First-principles data

Within DFT-r2SCAN, the Pb_Cr defect in PdCr₂Te₄ (I4₁/amd) (substituted fraction x = 1/8) is found to have a density of states within about 0.4 eV of the Fermi level of 0.499 states/eV per atom, a spin polarisation near the Fermi level of 0.76 %, a net spin moment of the cell of 18.94 μB and a largest spin moment on one atom of 3.224 μB.

Within HSE03, Ge₂Si₅C (Cm) is found to have a density of states within about 0.4 eV of the Fermi level of 0.034 states/eV per atom.